At the r2SCAN meta-GGA level, CuPN₂ (I-42d, tetragonal) (600 K) shows a phonon frequency below which 50% of the heat is carried of 52 cm^-1 and a phonon frequency below which 90% of the heat is carried of 398 cm^-1. According to r2SCAN meta-GGA, Cu₂ZnSiSeS₃ (Cm, monoclinic) (600 K) has a phonon frequency below which 50% of the heat is carried of 35 cm^-1 and a phonon frequency below which 90% of the heat is carried of 65 cm^-1. According to r2SCAN meta-GGA, Nb₂Co₂AlBi (I-42d, tetragonal) (300 K) has a phonon frequency below which 50% of the heat is carried of 63 cm^-1 and a phonon frequency below which 90% of the heat is carried of 137 cm^-1. According to r2SCAN+rVV10, CsGaS₂-mC16 (300 K) has a phonon frequency below which 50% of the heat is carried of 105 cm^-1 and a phonon frequency below which 90% of the heat is carried of 213 cm^-1. According to r2SCAN+rVV10, ThP₂S₆ (P4₂/m, tetragonal) (600 K) has a phonon frequency below which 50% of the heat is carried of 28 cm^-1 and a phonon frequency below which 90% of the heat is carried of 69 cm^-1. At the r2SCAN meta-GGA level, Ca6Sn2NF (Fm-3m) (at 600 K) shows a phonon frequency below which 50% of the heat is carried of 63 cm^-1 and a phonon frequency below which 90% of the heat is carried of 142 cm^-1. At the r2SCAN meta-GGA level, Ti₆O (P-31c, trigonal) (300 K) shows a phonon frequency below which 50% of the heat is carried of 108 cm^-1 and a phonon frequency below which 90% of the heat is carried of 206 cm^-1. At the r2SCAN meta-GGA level, SrHgO₂ (R-3m, rhombohedral) (600 K) shows a phonon frequency below which 50% of the heat is carried of 39 cm^-1 and a phonon frequency below which 90% of the heat is carried of 125 cm^-1.